Relaxed structures from a DFT study of the aqueous cleavage of the Si-O bond of Si(OH)2F-OSiH3 (a cluster model of SiO2) by water; 1 further explicit water

They can include metastable forms and fragments. Learned potentials proposed many of the starting structures.

The reactants' complex (1 F, 9 H, 5 O and 2 Si atoms, singlet), relaxed in B3LYP-D4 in a continuum of water:
17
pbc="F F F"
O 0.312 -1.16 0.306
Si 0.777 0.105 -0.592
O -0.236 1.365 -0.563
F 0.922 -0.393 -2.124
O 2.253 0.571 -0.153
Si 3.308 1.128 0.985
O -2.828 0.759 -0.581
O -2.306 -1.856 0.222
H -0.633 -1.459 0.289
H -1.221 1.192 -0.601
H 4.428 1.79 0.281
H 3.812 -0.013 1.784
H 2.621 2.097 1.873
H -3.221 0.777 -1.467
H -2.789 -0.193 -0.335
H -2.688 -2.132 1.072
H -2.513 -2.577 -0.395

The products' complex (1 F, 9 H, 5 O and 2 Si atoms, singlet), relaxed in B3LYP-D4 in a continuum of water:
17
pbc="F F F"
O -3.516 -0.848 1.206
Si -1.986 -0.35 0.976
O -1.95 1.118 0.296
F -1.429 -0.23 2.486
O 1.233 -0.59 -0.752
Si 2.72 -0.904 -0.079
O 0.257 1.901 -1.095
O -1.121 -1.467 0.187
H -4.097 -0.967 0.439
H -1.156 1.43 -0.208
H 2.902 -0.136 1.178
H 3.808 -0.549 -1.024
H 2.74 -2.356 0.202
H 0.089 2.185 -2.008
H 0.761 2.626 -0.688
H -0.231 -1.212 -0.176
H 0.976 0.35 -0.94

An intermediate (1 F, 9 H, 5 O and 2 Si atoms, singlet), relaxed in B3LYP-D4 in a continuum of water:
17
pbc="F F F"
O 1.31 -0.029 -2.232
Si 0.301 -0.456 -0.985
O 0.413 -1.961 -0.29
F -0.988 -0.887 -2.01
O -0.553 0.703 -0.179
Si -2.11 1.233 -0.133
O 1.772 0.06 0.142
O 1.26 0.043 2.702
H 0.93 -0.175 -3.11
H -0.233 -2.598 -0.631
H -2.504 1.836 -1.43
H -3.039 0.122 0.192
H -2.19 2.263 0.929
H 2.602 -0.428 0.004
H 1.579 0.046 1.135
H 0.839 0.874 2.977
H 0.611 -0.646 2.921

An intermediate (1 F, 9 H, 5 O and 2 Si atoms, singlet), relaxed in B3LYP-D4 in a continuum of water:
17
pbc="F F F"
O 1.385 1.386 -0.386
Si 1.149 -0.25 -0.566
O 0.372 -0.839 -1.912
F 2.707 -0.545 -1.175
O -0.626 0.065 0.061
Si -2.086 -0.36 -0.685
O -0.775 1.248 2.327
O 1.339 -1.223 0.769
H 2.285 1.676 -0.596
H 0.943 -1.184 -2.613
H -2.248 0.377 -1.952
H -2.148 -1.82 -0.884
H -3.119 0.066 0.287
H -0.678 0.531 0.973
H -0.697 0.621 3.065
H -0.027 1.859 2.438
H 2.224 -1.608 0.849
